DFT results

Within MS2, WCS (space group C2/m) (remark: doubtful: it includes the strain energy of another functional's geometry) is found to have an E_form of 0.35 eV atom⁻¹.

orthorhombic ordered PbSnSe0.5Te1.5 (space group Pmmm) was studied in GGA-PBE, where its cell volume per atom equals 33.1 A^3/atom.